First-principles data

interstitial H in the SiO₂/Si(111) interface region, depth 9.0 Å in Si (interface 2), bonded to 2 Si in charge state +1 and to 1 Si in charge state -1; DFT-HSE06 (remark: one site in one model; a metastable level; this method missed its lab check); (+1/0) charge transition level above the Si VBM: 0.98 eV; trap depth below the Si conduction band, +1/0 transition: 0.15 eV; +1/0 CTL referenced to the VBM of amorphous SiO₂: 4.62 eV; energy from the +1/0 transition level up to the amorphous SiO₂ CBM: 2.85 eV; (0/-1) charge transition level above the Si VBM: 0.64 eV; trap depth below the Si conduction band, 0/-1 transition: 0.49 eV
interstitial H near the interface of HfO₂/SiO₂ on Si(110), 1.7 Å into the amorphous SiO2 from interface 4, the lower (110) face of Si against SiO2, bonded to 1 O at charge +1, bonded to 2 Hf at charge -1; DFT-r2SCAN (remark: one site in one model; one charge is only metastable; the H stays a proton, with its electrons on the stack's own atoms; a charge may be bound only by the small cell; the same calculation in HSE06 missed its lab check); (+1/0) charge transition level above the Si VBM: 1.18 eV